Computed values

Task: estimate the r2SCAN meta-GGA result for the CoSi₂/BeTe(001) interface.
Answer: interfacial energy σ 1.61 J m⁻²

Q: What does r2SCAN meta-GGA give for CoSi on InAlAs2(001)?
A: The interfacial energy σ is 1.93 J m⁻².

Q: What does r2SCAN meta-GGA give for the Tl/AlAs(001) interface?
A: The interfacial energy σ is 0.814 J m⁻².

Q: What does r2SCAN meta-GGA give for Cr3Si on ZnSe(001)?
A: The interfacial energy σ is 2.02 J m⁻².

Task: estimate the r2SCAN meta-GGA result for ZrN on GaAs(110).
Answer: interfacial energy σ 1.46 J m⁻²

Task: estimate the r2SCAN meta-GGA result for the Zr₂Si/SiGe(110) interface.
Answer: interfacial energy σ 0.758 J m⁻²

Q: What does r2SCAN meta-GGA give for the Lu/Ge(001) interface?
A: The interfacial energy σ is -3.52 J m⁻².

Q: What does r2SCAN meta-GGA give for Pb on GaAs(001)?
A: The interfacial energy σ is 0.590 J m⁻².

Task: estimate the r2SCAN meta-GGA result for the Cu/Ir interface.
Answer: interfacial energy γ 0.650 J m⁻² and ideal work of separation 3.44 J m⁻²

Task: estimate the r2SCAN meta-GGA result for the ZrB₂/CdTe(110) interface.
Answer: interfacial energy σ 1.77 J m⁻²

Task: estimate the r2SCAN meta-GGA result for Nb on Cd2SeTe(001).
Answer: interfacial energy σ 0.194 J m⁻²

Q: What does r2SCAN meta-GGA give for the Ta/AlP(001) interface?
A: The interfacial energy σ is -0.310 J m⁻².

Q: What does r2SCAN meta-GGA give for the TiN/Ge(001) interface?
A: The interfacial energy σ is 1.83 J m⁻².

Task: estimate the r2SCAN meta-GGA result for the Nb/InP(001) interface.
Answer: interfacial energy σ -0.581 J m⁻²

Q: What does r2SCAN meta-GGA give for Ti2AlN on InGaAs2(001)?
A: The interfacial energy σ is -0.366 J m⁻².

Q: What does r2SCAN meta-GGA give for the Rh/InAlP₂(001) interface?
A: The interfacial energy σ is -1.00 J m⁻².

Q: What does r2SCAN meta-GGA give for Y on InAs(110)?
A: The interfacial energy σ is -3.99 J m⁻².

Q: What does r2SCAN meta-GGA give for the Bi/Cd₂SeTe(001) interface?
A: The interfacial energy σ is 0.470 J m⁻².

Q: What does r2SCAN meta-GGA give for the HfSi₂/InGaAs₂(001) interface?
A: The interfacial energy σ is 0.158 J m⁻².

Q: What does r2SCAN meta-GGA give for the Mo/Si(001) interface?
A: The interfacial energy σ is 0.949 J m⁻².

Q: What does r2SCAN meta-GGA give for NbB2 on BeTe(110)?
A: The interfacial energy σ is 1.49 J m⁻².

Q: What does r2SCAN meta-GGA give for YAs on Si(001)?
A: The interfacial energy σ is 1.23 J m⁻².

Q: What does r2SCAN meta-GGA give for YSi on Ga2AsSb(001)?
A: The interfacial energy σ is -0.0300 J m⁻².

Task: estimate the r2SCAN meta-GGA result for the Re/AlGaAs₂(110) interface.
Answer: interfacial energy σ 1.78 J m⁻²

Q: What does r2SCAN meta-GGA give for the Sr/Si(110) interface?
A: The interfacial energy σ is -0.309 J m⁻².

Task: estimate the r2SCAN meta-GGA result for the RhSi/Ge(111) interface.
Answer: interfacial energy σ 0.915 J m⁻²

Task: estimate the r2SCAN meta-GGA result for the HfSi/InGaAs₂(001) interface.
Answer: interfacial energy σ 0.660 J m⁻²

Task: estimate the r2SCAN meta-GGA result for Ru on GaAs(001).
Answer: interfacial energy σ 1.46 J m⁻²

Task: estimate the r2SCAN meta-GGA result for HfSi on ZnTe(110).
Answer: interfacial energy σ 1.00 J m⁻²

Task: estimate the r2SCAN meta-GGA result for Hf on In2AsP(110).
Answer: interfacial energy σ -1.61 J m⁻²

Q: What does r2SCAN meta-GGA give for the TiSi/BAs(001) interface?
A: The interfacial energy σ is 1.32 J m⁻².

Q: What does r2SCAN meta-GGA give for the Ta/BP(001) interface?
A: The interfacial energy σ is 0.225 J m⁻².